Calculated properties

## ferroelectric lithium metaniobate [R3c, no. 161], Mo_i
DD-RSH-CAM results
remark: a lower state may be missing; an unsure finite-size correction; a charge may not be stable; the guest may have taken a host atom's site; this method missed its lab check on levels
zero-phonon line for hole capture in charge state +5: 3.13 eV
dFC (hole capture, initial charge state +5): 1.53 eV
⟨ħω⟩ (h⁺ capture, initial q = +5): 76 meV
lower bound on the Huang–Rhys factor S for hole capture in charge state +5: 20.2
crossing-point barrier for nonradiative multiphonon hole capture by the center in charge state +5: 0.42 eV
emission peak energy for radiative hole capture in charge state +5: 1.60 eV

## amorphous In-Zn mixed oxide with a molar In-to-Zn ratio of 1:3, O atom (bonded to 2 In and 2 Zn; 2.80 Å from the defect) at an O vacancy with one H 2.1 Å away (charge -1; as H on metal; the missing O was bonded to 2 In and 2 Zn; the metals nearest to the vacant site are Zn at 1.7 Å, In at 2.0 Å, Zn at 2.3 Å, In at 2.6 Å and Zn at 2.6 Å)
LAK on r²SCAN geometries results
remark: such values missed their lab check; a learned potential made the glass; it may ionize in a larger cell; metals trap two of the electrons, and in HSE06 such forms are almost never as stable as charge +1
¹⁷O quadrupole coupling constant (C_Q): 3.98 MHz